Computed values

DD-r2SCANH gives Cs<sub>2</sub>LiAuF<sub>6</sub> (I4/mmm) a calculated energy band gap of 6.15 eV.